Simulation summary

Au2AgSn4 in R-3m by PET-OMAD-S (machine-learned potential) (remark: without LO-TO splitting) -> top optical phonon 167 cm-1
hexagonal CrNbP in P$\bar{6}$2m, No. 189 by MACE-MPA-0 (machine-learned potential) (remark: without LO-TO splitting) -> top optical phonon 431 cm-1
Mo11Cr in Cmmm by PET-OMat-S (machine-learned potential) (remark: without LO-TO splitting) -> top optical phonon 246 cm-1
rhombohedral O$_{12}$OsY$_6$ in R$\bar{3}$, No. 148 by MACE-MPA-0 (machine-learned potential) (remark: without LO-TO splitting) -> top optical phonon 688 cm-1
tetragonal Ir$_2$NpSi$_2$ in P4/nmm, No. 129, uniaxially strained by +2.25% along [001], zero transverse strain by PET-OMat-S (machine-learned potential) (remark: not the ground state; without LO-TO splitting) -> top optical phonon 407 cm-1
orthorhombic AlCoY in Pnma, No. 62 by PET-OMat-S (machine-learned potential) (remark: without LO-TO splitting) -> top optical phonon 326 cm-1
trigonal BrPoSb in P3m1, No. 156 by rev-vdW-DF2 (remark: without LO-TO splitting) -> top optical phonon 165 cm-1
orthorhombic AlB$_4$Mn$_2$Ta in Pmmm, No. 47 by GGA-PBEsol (remark: without LO-TO splitting) -> top optical phonon 902 cm-1
Hf3Pb in Pm-3n by PET-OMat-S (machine-learned potential) (remark: without LO-TO splitting) -> top optical phonon 198 cm-1
monoclinic benzene (C$_6$H$_6$) in P2$_1$/c, No. 14, at 0.5 GPa by PET-OMAD-S+D3(BJ) (machine-learned potential) (remark: without LO-TO splitting) -> top optical phonon 3096 cm-1
hexagonal C$_2$MnW in P6$_3$/mmc, No. 194 by r²SCAN (remark: doubtful: a missing or small moment may come from starting with too little spin, or none; without LO-TO splitting) -> top optical phonon 760 cm-1
In2B2P3As in P3m1 by GGA-PBEsol (remark: doubtful: it relaxed to a cell whose proportions differ from the given one's by over 8%; without LO-TO splitting) -> top optical phonon 831 cm-1
monoclinic Hg$_4$MgS$_2$Se$_4$Zn in Cm, No. 8 by PET-OMat-S (machine-learned potential) (remark: without LO-TO splitting) -> top optical phonon 327 cm-1
La2Fe3ZnSb4 in P-4m2 by MACE-MPA-0 (machine-learned potential) (remark: without LO-TO splitting) -> top optical phonon 227 cm-1
monoclinic Al$_2$Y$_3$Zn$_4$ in C2/m, No. 12 by GGA-PBEsol (remark: without LO-TO splitting) -> top optical phonon 305 cm-1
GaAlPAs in Pmm2, +1.5% biaxial strain in the (100) plane by GGA-PBEsol (remark: without LO-TO splitting) -> top optical phonon 404 cm-1